Calculated properties

RbRaF6 [Pm-3] was studied in r2SCAN+SOC (remark: doubtful: the cells may differ in a second way, such as a distortion that only some of them made, so their differences needn't come from the stated change), where its N(E) within ~0.4 eV of EF equals 0.986 states/eV per atom.
Mo16AgAu [C2/m] (-0.8% uniaxial strain along [100]) was studied in hybrid DFT (HSE06), where its N(E) within ~0.4 eV of EF equals 0.661 states/eV per atom.